Calculated properties

LAK predicts that orthorhombic Ca$_4$RhSn$_3$ (space group Pmm2, No. 25) (remark: doubtful: it includes the strain energy of another functional's geometry) has an E$_f$ of -0.51 eV/atom. PBEsol gives rhombohedral KLiNb$_2$S$_6$ (space group R3, No. 146) an E$_f$ of -1.08 eV/atom.